r2SCAN+rVV10 predicts that Bi2Mg9Te6 in P-4m2 has a volume of 33 Å³/atom.

r²SCAN predicts that Be4BP in R-3m has a volume of 10 Å³/atom.

r²SCAN gives Cr3SnS8 in R-3m a volume of 20 Å³/atom.

r²SCAN gives ordered Hf0.5Zr0.5Pd3 in R-3m a net magnetic moment of 0.0 μB/atom.

r²SCAN predicts that WRe4OsC3 in Cmc21 has a density of 18.39 g/cm³, an energy above competing phases of 79 meV/atom, a cohesive energy of 7.70 eV/atom and a states at Fermi level of 0.24 per eV per atom.

r2SCAN+rVV10 predicts that ordered Sn0.5Ge0.5O2 in P21/c has a formation energy of -1.9 eV/atom.

r²SCAN predicts that GaMo3N5 in R-3m has a formation energy of -0.3 eV/atom.

r²SCAN gives tantalum arsenide (103) in I41md a surface energy of 1.9 J/m2.

r²SCAN gives W4Tc (10-10) in R-3m a work function of 4.3 eV.

r²SCAN gives GaRhF6 in R-3 a density of 5.13 g/cm³, an energy above competing phases of 25 meV/atom and a cohesive energy of 4.03 eV/atom.

r2SCAN+rVV10 gives AlZr3N5 in P21/c a calculated least direct gap of 2.21 eV.

rev-vdW-DF2 predicts that MnTi2Se6 in P-31m (remark: the magnetic order is undecided) has a net magnetic moment of 0.3 μB/atom.